DFT results

Calculations on ordered PbSnSe₀.₂₅Te₁.₇₅ in R3m (at 6 GPa) with MACE-MPA-0 (machine-learned potential) yield a cell volume per atom of 29.7 Å³ per atom.
With PET-OMat-S (machine-learned potential), we obtain for Ga₂Au₂Ce in I4/mmm a cell volume per atom of 21.2 Å³ per atom.
Calculations on SnTiZrPb₃O₉ in Cm (ε_biax = -0.5% in the (010) plane) with PBEsol yield a cell volume per atom of 13.5 Å³ per atom.
Calculations on CuAgIr₄ in Amm2 (uniaxially strained by -1.2% along [010]) with PBEsol yield a cell volume per atom of 14.0 Å³ per atom.